Computed values

Crystal  System  Method  Remark  E_vac − E_CBM [eV]
MgZnAsCl  sheet  PBE+U  doubtful  3.88
HfZrSiGeTe₈  2D form  PBEsol  -  3.91
HfSnS4  sheet  PBEsol  -  6.63
ordered Cd₀.₅Mg₀.₅Cl₂  2D form  PBE  -  3.79